[MGGAC] cubic Hf₃N₄ (space group I-43d), under uniaxial strain of +2.4% in the [111] direction, other dimensions fixed: hole effective mass (harmonic mean over directions) = 0.561 mₑ
[r2SCAN+D3(BJ)] monoclinic C₄H₄N₆O₅ (space group P2₁/c) (remark: doubtful): hole effective mass (harmonic mean over directions) = 4.417 mₑ
[DFT (r2SCAN)] monoclinic MgGeO₃ (space group P2₁/m), -3% strain applied along the [010] axis: hole effective mass (harmonic mean over directions) = 3.166 mₑ
[HLE16] triclinic KAuSe₂O₈ (space group P-1) (remark: doubtful): hole effective mass (harmonic mean over directions) = 6.149 mₑ
[DFT-PBEsol] Rb5AgAs2 (space group R-3m): hole effective mass (harmonic mean over directions) = 1.081 mₑ, modulus of rigidity (Hill average) = 6.76 GPa, Hill Young's modulus E_H = 17.91 GPa, single-crystal elastic constant C11 = 30.24 GPa, single-crystal elastic constant C12 = 15.21 GPa
[DFT (r2SCAN)] rhombohedral Ag₃TeO₃F₃ (space group R3) (remark: doubtful): hole effective mass (harmonic mean over directions) = 1.540 mₑ
[DFT-PBEsol] monoclinic TlSeO₂F (space group P2₁/m), same cell size and shape as KSeO₂F: hole effective mass (harmonic mean over directions) = 1.593 mₑ
[rVV10] C10H8Br2Cl2N2Pd (space group P-1), at 0.5 GPa (remark: doubtful): hole effective mass (harmonic mean over directions) = 3.693 mₑ
[DFT (r2SCAN)] monoclinic AlInTa₂O₈ (space group Cm): hole effective mass (harmonic mean over directions) = 2.856 mₑ
[SCAN] tetragonal NaLaTi₂O₆ (space group P4/mmm) (remark: doubtful): hole effective mass (harmonic mean over directions) = 1.423 mₑ
[DFT-PBEsol] ZnAl₂O₄ spinel (space group Fd-3m), -1% strain applied along the [110] axis (remark: doubtful): hole effective mass (harmonic mean over directions) = 0.974 mₑ
[rVV10] triclinic C₈H₉NSe (space group P-1), +1.5% biaxial strain in (001), no Poisson relaxation (remark: doubtful): hole effective mass (harmonic mean over directions) = 3.393 mₑ
[BEEF-vdW] Cd4ZnS5 (space group I-4m2): hole effective mass (harmonic mean over directions) = 0.330 mₑ, modulus of rigidity (Hill average) = 18.20 GPa, Hill Young's modulus E_H = 49.02 GPa, single-crystal elastic constant C11 = 83.43 GPa, single-crystal elastic constant C12 = 29.04 GPa
[optB88-vdW] monoclinic Al₂Se₃S₂ (space group Cm), -2% strain applied along the [010] axis (remark: doubtful): hole effective mass (harmonic mean over directions) = 1.956 mₑ
[DFT (r2SCAN)] rhombohedral LiClF₆ (space group R-3): hole effective mass (harmonic mean over directions) = 4.639 mₑ, median optical transition energy = 6.656 eV
[rVV10] orthorhombic C₂HI₅ (space group Pnma), P = 1.5 GPa: hole effective mass (harmonic mean over directions) = 1.497 mₑ